Computed values

We ran r²SCAN on TiMoRuPt (space group Pmmm, no. 47) and found that its calculated E_gap is 0.0 eV.

When chalcopyrite cadmium silicon diarsenide (space group I-42d, no. 122) (+3% shear strain between [110] and [001]) is calculated with HSE06, the calculated E_gap is 1.4 eV. As measured, unstrained CdSiAs2 (chalcopyrite, I-42d) has a band gap of 1.55 eV (298 K, direct).

When FePd2Cu (space group P4/mmm, no. 123) (-0.75% uniaxial strain along [001]) is calculated with HISS (remark: doubtful: it relaxed to a cell whose proportions differ from the given one's by over 8%), the calculated E_gap is 0.0 eV.

We ran DSH+SOC on magnesium hexafluoroantimonate (space group P-1, no. 2) and found that its calculated E_gap is 11.3 eV.

When MnAgZnIn (space group P4mm, no. 99) is calculated with HISS, the calculated E_gap is 0.0 eV.

We ran r²SCAN on indium antimony telluride (space group Immm, no. 71) (on the lattice of Sc3SbTe2) and found that its calculated E_gap is 0.0 eV.

When SrCa5S2Se4 (space group C2/m, no. 12) is calculated with HSE06, the calculated E_gap is 3.0 eV.

We ran PBE0-1/3 on AgLi4NBr2 (space group R-3m) (on the lattice of NaLi4NBr2) and found that its calculated E_gap is 2.8 eV.

When KRb3Sr4Bi4 (space group I4mm) (+1.2% biaxial strain in the (001) plane) is calculated with r²SCAN, the calculated E_gap is 1.1 eV.

We ran GFN1-xTB (tight binding) on ordered Si0.5Ge0.5 (space group P3m1, no. 156) (at 4.5 GPa) and found that its calculated E_gap is 0.3 eV. Measurements on Si0.5Ge0.5 (alloy, amorphous) find an optical gap of 1.43 eV (film, hydrogenated a-Si,Ge:H, about 50 at.% Ge, magnetron sputtered, Tauc plot).

We ran HSEsol on Cu2TlAlSe3S (space group P1) and found that its calculated E_gap is 1.0 eV.

When Ni7Ag (space group Fm-3m) is calculated with rev-vdW-DF2, the calculated E_gap is 0.0 eV.